Relaxed structures from a DFT study of B on Al's site in Al4Sb3As (P-43m)

They can include metastable forms and reference structures, such as a clean host or a free molecule. Learned potentials proposed many of the starting structures, and made any amorphous part.

A periodic cell (Al23As6BSb18), relaxed in r2SCAN+rVV10 with forces of up to 0.23 eV/Å left:
48
Lattice="-6.0351 -6.0351 6.0351 -6.0351 6.0351 6.0351 -6.0351 0 -12.0703" pbc="T T T"
Al -7.401 -1.368 -10.598
Sb -9.061 -0.049 -8.993
Al -7.425 1.429 -7.522
Al -10.635 -1.52 -7.416
Sb -9.021 3.005 -6.069
As -6.068 -0.04 -6.01
Sb -9.232 -3.216 -5.877
As -11.869 -5.84 -5.835
B -10.606 -4.583 -4.575
Al -13.458 -1.516 -4.607
Al -7.551 -1.529 -4.592
Al -4.61 1.445 -4.56
Al -10.621 1.454 -4.587
Sb -11.921 -3.214 -3.206
Sb -15.052 -0.043 -3.049
Sb -9.05 -0.006 -3.018
Sb -2.985 0.025 -2.969
Sb -12.099 3.006 -2.984
Al -10.63 -1.531 -1.528
Al -10.639 4.648 -1.5
Al -16.629 -1.364 -1.368
Al -4.581 -1.44 -1.438
Al -13.574 1.428 -1.41
Al -7.479 1.459 -1.441
As -12.065 -0.043 -0.058
Sb -9.067 -3.036 -0.004
As -6.031 0.017 0.018
Sb -9.05 3.075 -0.038
Al -7.482 -1.457 1.439
Al -13.572 -1.395 1.422
Al -10.621 1.449 1.386
Al -7.474 4.618 1.449
Al -4.585 1.455 1.511
Sb -15.268 0.143 2.828
Sb -12.113 -2.974 3.008
Sb -6.026 -3.036 3.009
Sb -9.05 0.015 2.998
Sb -12.057 3.007 3.006
Sb -6.022 3.086 3.071
Al -13.584 1.443 4.509
Al -10.629 -1.438 4.58
Al -7.48 1.465 4.586
Al -7.408 -4.576 4.669
Sb -9.068 -3.026 6.039
As -12.092 0.027 5.991
As -6.036 0.001 6.033
Sb -8.999 3.076 6.051
Al -10.59 1.451 7.454

A periodic cell (Al47As12BSb36), relaxed in r2SCAN+rVV10:
96
Lattice="6.0351 12.0703 6.0351 6.0351 6.0351 -12.0703 -6.0351 12.0703 -6.0351" pbc="T T T"
Sb 2.849 18.237 -15.253
Al 1.44 16.694 -13.566
Al 4.593 25.592 -13.511
As 6.034 12.06 -12.068
Sb 3.007 15.111 -12.095
As -0.003 18.086 -12.064
Sb 3.013 21.105 -12.075
Al 4.639 10.555 -10.63
Al 1.45 13.513 -10.614
Al -1.453 16.64 -10.609
Al 4.587 16.651 -10.625
Al 1.446 19.537 -10.621
Al 4.585 22.679 -10.627
Sb 6.188 8.868 -9.227
Sb 3.056 12.032 -9.069
Sb 6.045 15.087 -9.052
Sb -0.008 21.102 -9.051
Sb 6.03 21.107 -9.055
Sb 3.013 24.124 -9.055
Sb -0.031 15.062 -9.009
Sb 3.008 18.086 -9.047
Sb 6.034 27.14 -9.045
Al 7.487 10.546 -7.553
Al 4.644 7.461 -7.536
Al 1.461 10.605 -7.488
Al 4.599 13.502 -7.491
Al 1.433 16.648 -7.466
Al 7.499 16.655 -7.48
Al 4.581 19.536 -7.481
Al 1.442 22.674 -7.482
Al 7.477 22.683 -7.487
Al 4.582 25.571 -7.479
Al -1.503 13.497 -7.426
Sb 3.06 9.027 -6.064
As 6.063 12.032 -6.078
As 0.003 12.049 -6.038
Sb 3.018 15.066 -6.041
Sb 9.106 15.131 -6.021
As -0.043 18.066 -6.006
As 6.036 18.091 -6.034
Sb 2.999 21.093 -6.029
Sb 9.046 21.116 -6.038
As 6.033 24.127 -6.028
Sb 3.015 27.146 -6.034
As -5.851 12.246 -5.852
Sb -3.194 14.903 -5.882
Al 1.455 7.477 -4.583
Al 4.604 10.613 -4.601
Al -1.5 10.66 -4.593
B -4.576 13.514 -4.575
Al 1.447 13.501 -4.59
Al 7.515 13.511 -4.619
Al -1.519 16.58 -4.583
Al 4.587 16.638 -4.592
Al 10.7 16.721 -4.563
Al 1.415 19.546 -4.555
Al 7.484 19.541 -4.587
Al 4.579 22.671 -4.59
Sb 3.001 5.995 -2.978
Sb -0.027 9.077 -3.029
Sb 3.022 12.051 -3.028
Sb -0.005 15.069 -3.022
Sb 6.041 15.058 -3.035
Sb -3.014 18.102 -3.014
Sb 3.014 18.088 -3.022
Sb 9.049 18.093 -3.013
Sb 6.035 21.111 -3.018
Sb 0.012 21.166 -2.963
Sb 3.021 24.13 -3.021
Al -1.508 13.5 -1.507
Al 4.588 13.501 -1.454
Al 7.479 16.636 -1.454
Al 4.589 19.535 -1.453
Al 1.437 4.521 -1.394
Al -1.449 7.479 -1.449
Al 4.578 7.466 -1.435
Al 1.445 10.615 -1.448
Al 1.441 16.644 -1.449
Al 1.471 22.756 -1.371
Sb 3.017 9.052 0.011
As -0.025 12.068 -0.025
As 6.035 12.057 0.002
Sb 3.013 15.072 -0.005
As 0 18.094 0.002
As 6.041 18.092 0.001
Sb 3.024 21.105 -0.001
Al 4.582 16.648 1.443
Al 1.448 19.545 1.449
Al 1.448 7.473 1.45
Al 4.589 10.62 1.464
Al 1.452 13.501 1.454
Al 7.481 13.507 1.45
Sb 6.031 15.082 3.012
Sb 3.017 18.096 3.017
Sb 3.057 12.082 3.057
Al 4.654 13.528 4.655

A periodic cell (Al23As6BSb18), relaxed in HSE06 with forces of up to 0.14 eV/Å left:
48
Lattice="-6.0351 -6.0351 6.0351 -6.0351 6.0351 6.0351 -6.0351 0 -12.0703" pbc="T T T"
Al -7.402 -1.372 -10.592
Sb -9.061 -0.05 -8.993
Al -7.429 1.431 -7.527
Al -10.633 -1.524 -7.421
Sb -9.023 3.006 -6.071
As -6.068 -0.04 -6.012
Sb -9.234 -3.215 -5.879
As -11.869 -5.841 -5.835
B -10.603 -4.581 -4.572
Al -13.46 -1.519 -4.601
Al -7.556 -1.53 -4.589
Al -4.61 1.448 -4.557
Al -10.617 1.456 -4.584
Sb -11.919 -3.215 -3.203
Sb -15.052 -0.044 -3.049
Sb -9.049 -0.004 -3.015
Sb -2.986 0.027 -2.971
Sb -12.097 3.006 -2.982
Al -10.625 -1.534 -1.53
Al -10.633 4.644 -1.502
Al -16.628 -1.367 -1.374
Al -4.577 -1.442 -1.441
Al -13.578 1.43 -1.415
Al -7.48 1.462 -1.444
As -12.065 -0.044 -0.06
Sb -9.067 -3.039 -0.004
As -6.031 0.017 0.021
Sb -9.05 3.072 -0.038
Al -7.487 -1.461 1.442
Al -13.577 -1.397 1.425
Al -10.621 1.452 1.389
Al -4.581 1.458 1.516
Al -7.48 4.614 1.452
Sb -15.267 0.145 2.83
Sb -12.113 -2.971 3.008
Sb -6.028 -3.037 3.007
Sb -9.051 0.017 2.996
Sb -12.057 3.01 3.006
Sb -6.024 3.086 3.069
Al -13.585 1.447 4.505
Al -10.624 -1.439 4.577
Al -7.483 1.468 4.582
Al -7.412 -4.574 4.666
Sb -9.067 -3.025 6.041
As -12.092 0.027 5.993
As -6.036 0.001 6.033
Sb -8.998 3.077 6.054
Al -10.586 1.453 7.458

A periodic cell (Al23As6BSb18), relaxed in DD-RSH-CAM with forces of up to 0.14 eV/Å left:
48
Lattice="-6.0351 -6.0351 6.0351 -6.0351 6.0351 6.0351 -6.0351 0 -12.0703" pbc="T T T"
Al -7.401 -1.371 -10.593
Sb -9.061 -0.05 -8.993
Al -7.428 1.43 -7.526
Al -10.634 -1.523 -7.42
Sb -9.023 3.006 -6.071
As -6.068 -0.04 -6.012
Sb -9.234 -3.215 -5.879
As -11.869 -5.841 -5.835
B -10.603 -4.581 -4.572
Al -13.459 -1.518 -4.602
Al -7.555 -1.53 -4.59
Al -4.611 1.447 -4.557
Al -10.618 1.455 -4.585
Sb -11.919 -3.215 -3.203
Sb -15.052 -0.044 -3.049
Sb -9.049 -0.004 -3.016
Sb -2.986 0.027 -2.971
Sb -12.097 3.006 -2.982
Al -10.626 -1.533 -1.529
Al -10.634 4.645 -1.502
Al -16.628 -1.366 -1.373
Al -4.578 -1.441 -1.44
Al -13.577 1.429 -1.414
Al -7.479 1.461 -1.444
As -12.065 -0.044 -0.06
Sb -9.067 -3.039 -0.004
As -6.031 0.017 0.021
Sb -9.05 3.072 -0.038
Al -7.487 -1.46 1.441
Al -13.576 -1.396 1.424
Al -10.622 1.451 1.389
Al -4.582 1.457 1.515
Al -7.479 4.615 1.451
Sb -15.267 0.145 2.83
Sb -12.113 -2.971 3.008
Sb -6.028 -3.037 3.007
Sb -9.051 0.017 2.996
Sb -12.057 3.01 3.006
Sb -6.024 3.086 3.069
Al -13.584 1.446 4.506
Al -10.625 -1.439 4.578
Al -7.483 1.467 4.583
Al -7.411 -4.575 4.666
Sb -9.067 -3.025 6.041
As -12.092 0.027 5.993
As -6.036 0.001 6.033
Sb -8.998 3.077 6.054
Al -10.587 1.453 7.457
